First-principles data

| formula | symmetry | system | functional | remark | result |
|---|---|---|---|---|---|
| LaPd5Al2 | I4/mmm | - | PET-MAD-S 1.6 (machine-learned potential) | - | shear modulus (Hill average) 44.72 GPa; Young's modulus (Hill average) 118.9 GPa; elastic constant C11 183.7 GPa; elastic constant C12 84.16 GPa; elastic constant C13 86.48 GPa; elastic constant C33 163.6 GPa |
| YPo | Fm-3m, #225 | (001) surface plane, 12.5 Å thick film | r2SCAN+rVV10 | - | work function 3.33 eV |
| hexagonal CoMnGe | - | Al atom occupying a Ge lattice site (AlGe), 1 out of 12 | PET-OMat-S (machine-learned potential) | - | substitution energy -0.18 eV |
| lutetium orthotantalate | C2/m, #12 | (110) surface plane, 11.3 Å thick film | r2SCAN+rVV10 | - | surface energy 0.94 J/m2 |
| BiSnGa | I4mm, #107 | (100) surface plane, 12.0 Å thick film | GGA-PBEsol | - | density of states within about 0.2 eV of the Fermi level 0.477 states/eV per atom |
| HgAg3Nb6 | Amm2, #38 | - | DFT-LDA | - | computed band gap 0.00 eV |
| carbon | Fd-3m, #227 | substitutional Be (BeC), 1 out of 54 | TASK | doubtful: the moment doesn't fit the electron count, so bands are partly filled on this k-mesh | net spin moment of the cell 1.197 μB; largest spin moment on one atom 0.176 μB |
| WCo3Al2 | P4/mmm | - | PET-OMat-S (machine-learned potential) | - | formation energy -0.39 eV/atom |
| WVTi3C5 | R3m, #160 | neutral Ti monovacancy (v_{Ti}) (site 3 of 3), calculated in a cell of 40 atoms | r²SCAN | doubtful: the average over energy may be far from the value at the Fermi level itself, and can even change the other way | density of states within about 0.4 eV of the Fermi level 0.303 states/eV per atom |
| BiBa2I | R-3m, #166 | - | SevenNet-l3i5 (machine-learned potential) | doubtful: it relaxed to a cell whose proportions differ from the given one's by over 8% | elastic constant C44 12.73 GPa; Poisson's ratio (Hill average) 0.345; longitudinal speed of sound in a polycrystal 2.325 km/s; transverse speed of sound in a polycrystal 1.130 km/s; elastic Debye temperature 104.8 K |
| InSnSb | P3m1 | (11-20) surface, 8.6 Å film | r²SCAN | - | mean distance to the nearest neighbour 2.946 Å; distance between the film's outermost nuclei 7.303 Å; shortest distance between two atoms 2.897 Å |
| ordered Cd0.2Hg0.8Te | I-4, #82 | - | MS-PBEl | - | formation energy -0.27 eV/atom |